DFT results

| Compound | Symmetry | Theory | ΔHf [eV per atom] |
|---|---|---|---|
| Ni25Bi15S16 (nickel bismuth sulfide) | Pm, monoclinic | r2SCAN+rVV10 | -0.31 |
| Hg3Zn5Sn8P16 (mercury zinc tin phosphide) | C2, monoclinic | r2SCAN+rVV10 | -0.17 |
| Gd2YAl3Si2O10N2 | I41/a, tetragonal | r2SCAN | -3.10 |
| Ti13Ir8Sn3O3 | R-3m | r2SCAN | -1.18 |